MgGe5O6 (Pmm2) / r2SCAN+rVV10 (remark: doubtful) / c lattice constant 4.535 angstrom
barium tetrafluorostannate (P4/nmm, No. 129) / PBE+D3(BJ) (remark: doubtful) / c lattice constant 10.88 angstrom / mean interlayer distance 10.88 angstrom; vs expt.: a = 4.356, c = 11.289 Å (tetragonal)
Sc2Ge2Te5 (P-3m1), I substituting for Te (next to 6 Ge), 1 in 20 / rev-vdW-DF2 (remark: doubtful) / c lattice constant 17.15 angstrom
Tl<sub>3</sub>SbTe<sub>3</sub> (R3m, No. 160), Zn<sub>Tl</sub> defect, x_Zn = 16.7% / r²SCAN / c lattice constant 7.578 angstrom / ⟨d⟩ from the doped site to its 12 NNs 3.879 angstrom / per-atom volume change ΔV/V<sub>0</sub> 1.908 %